DFT results

When Ga1 In6 Sr2 (#164) is calculated with MACE-MPA-0 (machine-learned potential), the volume is 28 Å³ per atom.
We ran HSEsol+SOC on Pb1 Se3 Sn1 Zn1 (#107) and found that its volume is 25 Å³ per atom.
When Ag1 Ni1 Rh1 Ti3 (#38) is calculated with r2SCAN, the volume is 15 Å³ per atom.
When B5 N4 P1 (#44) is calculated with r2SCAN, the volume is 7 Å³ per atom.
When Ag1 Au15 Sn4 (#123) is calculated with r2SCAN, the volume is 19 Å³ per atom.
We ran rev-vdW-DF2 on SiH8 (I-4m2) (at 1 GPa) and found that its volume is 10 Å³ per atom.
We ran rev-vdW-DF2 on Se1 Sn1 Te1 (#156) and found that its volume is 28 Å³ per atom.
When CdNi3O4 (Pm-3n) is calculated with CHGNet 0.3.0 (machine-learned potential), the volume is 11 Å³ per atom.